Simulation summary

LAK with a full core hole on r2SCAN geometries run on amorphous indium gallium zinc oxide with an atomic ratio of In:Ga:Zn = 2:1:3, O atom (neighbours Zn at 1.87 Å (which has 3 O), In at 2.17 Å (6 O), In at 2.20 Å (5 O), In at 2.25 Å (5 O); 2.56 Å from the defect) at an O vacancy (charge +2; the missing O was bonded to 2 In, 1 Ga and 1 Zn; nearest metals In at 2.4 Å, In at 2.5 Å, Zn at 2.6 Å, Ga at 2.8 Å and Zn at 2.9 Å) (remark: such values missed their lab check; a learned potential made the glass) finished: O K-edge XAS onset shift vs. the same atom in the defect-free structure = 0.09 eV, O K-edge XAS spectral centroid relative to that of the same atom in the absence of the defect = -0.30 eV
r2SCAN with a full core hole run on amorphous GaZnO_x (Ga/Zn = 1/1), O atom (neighbours Ga at 1.86 Å (which has 5 O), Zn at 1.93 Å (4 O), Zn at 1.95 Å (5 O); 3.22 Å from the defect) at an O vacancy (charge +2; the missing O was bonded to 1 Ga and 3 Zn; nearest metals Ga at 2.5 Å, Zn at 2.6 Å, Zn at 2.7 Å, Zn at 2.8 Å and Ga at 3.6 Å) (remark: such values missed their lab check; a learned potential made the glass; includes a lasting rearrangement of the glass) finished: O K-edge XAS onset shift vs. the same atom in the defect-free structure = -0.86 eV, O K-edge XAS spectral centroid relative to that of the same atom in the absence of the defect = -0.02 eV